Formula  System  Method  Remark  Result
bare Ru(0001)  C atom (in CH3; bonded to 3 H, and to 3 Ru of the surface) of reacted Hf(MeCp)2Me(OMe) (split into C13H17HfO (on Ru) and CH3 (on Ru)), coverage 0.63 per nm²  PBEsol ΔSCF on r2SCAN+rVV10 geometries  its lab check passed, but had no case like this; other products may be lower  core-level C 1s binding energy (from the Fermi level, calibrated to one measured line) 284.37 eV
pristine (0001) facet of α-phase Al₂O₃  C atom (in C2H5Zn; bonded to 3 H and C) of reacted ZnEt2 (split into C2H5Zn (on O) and C2H5 (on Al)), adsorbate coverage of 0.73 per nm²  PBEsol ΔSCF on r2SCAN+rVV10 geometries  its lab check passed, but had no case like this; other products may be lower  core-level C 1s binding energy (from the vacuum level of the adsorbate-free surface, calibrated to one measured line) 290.58 eV
clean TiN(100) surface  C atom (bonded to 3 H and Al, and to Ti of the surface; one of 2 alike) of intact adsorbed AlMe3, adsorbate coverage of 0.86 per nm²  PBEsol ΔSCF on r2SCAN+rVV10 geometries  its lab check passed, but had no case like this; the hole is probably overscreened in this small cell  core-level C 1s binding energy (from the Fermi level, calibrated to one measured line) 284.38 eV
Si(100)-(2×1), with one H on each dimer atom  C atom (in CH3O2; bonded to 2 H and 2 O) of reacted HCOOH (turned into CH3O2 (with H from the slab, on Si)), coverage 0.85 per nm²  PBEsol ΔSCF on r2SCAN+rVV10 geometries  other products may be lower  core-level C 1s binding energy (from the vacuum level of the adsorbate-free surface, calibrated to one measured line) 292.45 eV
β-Si₃N₄(0001) surface with 6.0 NH₂ and 6.0 NH groups per nm²  C atom (in CH5InN; bonded to 3 H and In) of the adsorbed product of the step N-InMe2* + NH3 → N-InMe(NH2)* + CH4 (earlier: InMe3 binds at N-H and loses Me as CH4), adsorbate coverage of 0.67 per nm²  HSE06 ΔSCF on r2SCAN+rVV10 geometries  its lab check passed, but had no case like this; the product may have lower forms  core-level C 1s binding energy (from the vacuum level of the adsorbate-free surface, calibrated to one measured line) 287.78 eV
0.5 ML O(3-fold hollow)/Mo(110)-(2×1)  C atom (in C6H13S; bonded to 3 H and C) of reacted HexSH (split into C6H13S (on Mo) and H (on Mo)), adsorbate coverage of 0.89 per nm²  r2SCAN ΔSCF on r2SCAN+rVV10 geometries  its lab check passed, but had no case like this; other products may be lower; the hole is probably overscreened in this small cell  core-level C 1s binding energy (from the Fermi level, calibrated to one measured line) 284.43 eV
amorphous HfO2 with 6.7 OH per nm²  C atom (bonded to 3 H and In; one of 3 alike) of intact adsorbed InMe3, coverage 0.84 per nm²  r2SCAN ΔSCF on r2SCAN+rVV10 geometries  its lab check passed, but had no case like this; one small patch, and a learned potential made the glass  core-level C 1s binding energy (from the vacuum level of the adsorbate-free surface, calibrated to one measured line) 287.27 eV
clean C54 TiSi₂(001) surface  C atom (bonded to 3 H and C; C-C 1.52 Å) of intact adsorbed acetylacetone (enol), adsorbate coverage of 0.64 per nm²  r2SCAN ΔSCF on r2SCAN+rVV10 geometries  its lab check passed, but had no case like this; the thin slab distorts; the surface is metastable, as it has a lower form  core-level C 1s binding energy (from the Fermi level, calibrated to one measured line) 285.24 eV
clean NiSi(010) surface (indexed in Pnma with b as the shortest axis)  C atom (bonded to 3 H and Al) of intact adsorbed AlMe3, adsorbate coverage of 0.89 per nm²  PBEsol ΔSCF on r2SCAN+rVV10 geometries  its lab check passed, but had no case like this; the thin slab distorts; the surface is metastable, as it has a lower form; at best metastable, as a reacted form is lower  core-level C 1s binding energy (from the Fermi level, calibrated to one measured line) 283.51 eV
α-cristobalite SiO₂(101) slab with single (Q3) silanols at a coverage of 4.9 nm⁻²  C atom (in C5H13O2Si; bonded to 2 H and 2 C) of the adsorbed product of the step O-H* + Si(nPr)(OMe)3 → O-Si(nPr)(OMe)2* + MeOH, adsorbate coverage of 0.61 per nm²  PBEsol ΔSCF on r2SCAN+rVV10 geometries  its lab check passed, but had no case like this; the product may have lower forms  core-level C 1s binding energy (from the vacuum level of the adsorbate-free surface, calibrated to one measured line) 290.56 eV
uncovered, distorted (100) face of TaN in its cubic phase  C atom (bonded to 3 F and C; one of 2 alike) of intact adsorbed hexafluoroacetylacetone (enol), adsorbate coverage of 0.65 per nm²  RPBE ΔSCF on r2SCAN+rVV10 geometries  its lab check passed, but had no case like this; the thin slab distorts; the surface is metastable, as it has a lower form; the slab is probably too thin, so it may be 0.4 eV off  core-level C 1s binding energy (from the Fermi level, calibrated to one measured line) 291.99 eV
m-HfO₂(001) between two Ti₃AlC(001) contacts  C atom (bonded to 6 Ti at 2.02 to 2.16 Å; 4.0 Å from the defect's centre; 2.0 Å into the electrode from the electrode's outer plane) at O on C's site (2.1 Å into the electrode from the electrode's outer plane) in a stack  PBEsol ΔSCF on r2SCAN geometries  atoms' shifts narrowly missed their lab check; one small model of the interface; the stack's own moments are left out  core-level C 1s binding energy (from the Fermi level, calibrated to one measured line) 282.41 eV; core-level C 1s binding-energy shift (relative to the mean line inside the electrode without the defect) 0.06 eV; initial-state part of the C 1s shift (relative to the mean line inside the electrode without the defect) 0.07 eV; final-state (screening) part of the C 1s shift (relative to the mean line inside the electrode without the defect) -0.01 eV